Simulation summary

## Cr3Si-type Mo<sub>3</sub>Si
r2SCAN, from the Fermi surface results
average plasma frequency: 5.75 eV

## Ge1 In2 N4 Zn1 [I-42m, #121], (102) face
r2SCAN results
IP: 5.2 eV

## sarcopside-type Ni3(PO4)2 [P21/c]
Boltzmann equation in r2SCAN+U results
relative contribution of phonon coherences to the lattice thermal conductivity at 300 K (BTE, r2SCAN+U): 3.90 %
mean phonon Γ/ω at 300 K (r2SCAN+U BTE): 1.46 %

## MgIr2Si2 [I4/mmm], (001) surface
r2SCAN results
WF: 3.4 eV

## TiNb3S6 [P6322], (0001) surface
r2SCAN results
WF: 3.2 eV

## strontium vanadate chlorapatite (Sr<sub>5</sub>V<sub>3</sub>O<sub>12</sub>Cl)
r2SCAN results
κ<sub>lat</sub> along the a axis at 300 K from the phonon Boltzmann equation in r2SCAN: 0.93 W m-1 K-1
b-axis κ<sub>l</sub> at T = 300 K obtained by solving the BTE with the r²SCAN functional: 0.93 W m-1 K-1
lattice thermal conductivity along [001] at 300 K obtained by solving the BTE with r2SCAN force constants: 1.15 W m-1 K-1
mean free path above which phonons carry half of the heat at 300 K (Boltzmann transport, r²SCAN): 9.6 nm
Tr(κ<sub>L</sub>)/3 of the isotopically pure material at 300 K (BTE, r2SCAN functional): 1.01 W m-1 K-1
relative weight of four-phonon processes in the scattering of heat-conducting phonons at 300 K (r2SCAN Boltzmann transport): 22.5 %

## Ag2 Rb1 Sc3 Te6 [C2/m, #12]
HSE06 results
maximum phonon frequency ω<sub>max</sub> at Γ (HSE06, no NAC): 245 cm-1

## As3 Be2 Ge2 P1 [C2, #5]
PBEsol, with HSE06's band energies results
μ<sub>p</sub> along the axis of maximum hole mobility, from full matrix elements: 1300 cm²/Vs
abs(S) at n<sub>h</sub> = 10¹⁸ cm⁻³ (same model): 330 μV/K
hole density-of-states effective mass (HSE06 bands): 0.37 m₀
electron weighted mobility μ<sub>w</sub> (mobility × DOS mass^(3/2)): 170 cm²/Vs
weighted hole mobility μ(m*<sub>DOS</sub>/m<sub>e</sub>)^(3/2): 190 cm²/Vs
ambipolar carrier mobility: 605 cm²/Vs

## YbVO3 [P-1]
r2SCAN+U results
net spin moment: 0.2 μB per atom

## Ge2 Te3 [R-3m, #166]
rev-vdW-DF2 results
net spin moment: 0.0 μB per atom

## Ga3 La2 Pt4 [Cmce, #64], (021) face
r2SCAN results
E<sub>surf</sub>: 1.1 J/m^2

## Mg1 O6 Sr2 W1 [I4/m, #87]
r2SCAN+U results
theoretical density: 6.43 g/cm³
energy relative to the most stable decomposition products: -55 meV per atom

## CsMgScS3 [Cmcm], temperature: 600
Boltzmann equation in r2SCAN results
average lattice thermal conductivity at 600 K from the Boltzmann transport equation with r2SCAN: 1.13 W m-1 K-1
minimum over directions of the lattice thermal conductivity κ<sub>l</sub> at 600 K from r2SCAN Boltzmann transport: 0.47 W m-1 K-1
r2SCAN Boltzmann-transport lattice thermal conductivity anisotropy (highest/lowest direction) at 600 K: 3.38
r2SCAN Boltzmann-equation mean phonon linewidth relative to frequency at 600 K: 5.81 %
fractional contribution of intermode tunnelling to κ<sub>ph</sub> at T = 600 K from the phonon Boltzmann equation in r2SCAN: 18.13 %

## anti-ThCr2Si2-type La<sub>2</sub>BiO<sub>2</sub>
r2SCAN+rVV10 results
theoretical density: 7.39 g/cm³
energy relative to the most stable decomposition products: -104 meV per atom
cohesive energy: 6.30 eV/atom
DOS(E<sub>F</sub>): 0.15 per eV per atom

## BaZnOTe [P63mc]
r2SCAN results
bulk modulus B: 47 GPa

## Cd4 S2 Se1 Te1 [I-4, #82]
HSE06 results
net spin moment: 0.0 μB per atom

## Hf1 Mg1 O3 [R-3, #148], temperature: 300
r2SCAN results
lattice thermal conductivity along [001] at 300 K obtained by solving the BTE with r2SCAN force constants: 9.51 W m-1 K-1

## Cu2SiS3 [Cmc21]
a fit to the RPA's screening (on r2SCAN's bands) results
inverse screening length: 1.31 Å⁻¹

## Sb1 Se4 Te1 [P-1, #2]
r2SCAN+rVV10 results
computed band gap E<sub>g</sub>: 0.6 eV

## NdBr2Cl [Pm], (20-1) surface
r2SCAN+rVV10 results
E<sub>surf</sub>: 0.3 J/m^2

## Ca3 Er1 Pd4 [Im-3m, #229]
r2SCAN results
remark: 4f moments left out
net spin moment: 0.0 μB per atom

## ordered Hf<sub>0.5</sub>Ti<sub>0.5</sub>O<sub>2</sub> [P2<sub>1</sub>2<sub>1</sub>2, #18]
crystal optics for second-harmonic generation (r2SCAN's bands, shifted to HSE06's gap) results
shortest wavelength generated by phase-matched frequency doubling: 411 nm
birefringence (λ = 1064 nm): 0.104
birefringent walk-off at the best phase-matching orientation for a 1064 nm pump: 2.8 deg

## WC-type HfS
PBEsol results
net spin moment: 0.0 μB per atom

## Cl6 Cr1 Na1 Rb2 [Fm-3m, #225]
HSE06 results
largest local moment: 2.76 μB
volume magnetization μ<sub>0M</sub>: 0.00 T
magnetic energy difference ΔE = E<sub>other</sub> − E<sub>FM</sub> (lowest-energy other order): -1 meV per magnetic atom

## In1 Sb1 Te3 [R3m, #160]
rev-vdW-DF2 results
V/N: 35 Å³ per atom

## Be1 C1 Nb3 [Cmcm, #63]
phonons alone in r2SCAN, at 300 K results
electron mean free path λ at 300 K (r2SCAN, with any SOC correction): 5.2 nm
phonon-limited electrical resistivity at 300 K: 28.52 μΩ·cm

## MgCrFe2B4 [Pmmm]
PBEsol results
theoretical density: 5.40 g/cm³
energy relative to the most stable decomposition products: 33 meV per atom
DOS(E<sub>F</sub>): 0.39 per eV per atom

## As2 Au1 [Pa-3, #205]
r2SCAN results
net spin moment: 0.0 μB per atom

## Mg1 Tl1 Y1 [P6<sub>3</sub>/mmc, #194]
r2SCAN results
theoretical density: 6.97 g/cm³
energy relative to the most stable decomposition products: 64 meV per atom
cohesive energy: 3.03 eV/atom
DOS(E<sub>F</sub>): 0.18 per eV per atom

## KBaGdWO6 [F-43m]
r2SCAN results
theoretical density: 6.87 g/cm³
energy relative to the most stable decomposition products: 1 meV per atom
cohesive energy: 6.14 eV/atom

## BaMg5Bi4 [P-3m1]
r2SCAN results
V/N: 31 Å³ per atom

## Ag2 Al2 S3 Te1 [C2, #5]
HSE06 results
computed minimum direct band gap: 2.64 eV